DFT results

Task: estimate the PET-MAD-S 1.6 (machine-learned potential) result for InScN$_2$ [P3m1].
Answer: elastic stiffness constant C$_{44}$ 53.82 GPa, Voigt-Reuss-Hill Poisson ratio ν$_{VRH}$ 0.340, longitudinal wave speed c$_L$ in a polycrystal 6.122 km/s, transverse elastic wave velocity in the polycrystal 3.013 km/s and Debye characteristic temperature from elastic data 408.7 K

Q: What does PBE give for rubidium (Rb) [Im$\bar{3}$m]?
A: The bulk modulus K is 3 GPa.
In experiments on it, the bulk modulus is 2.6 GPa (cubic, 298 K).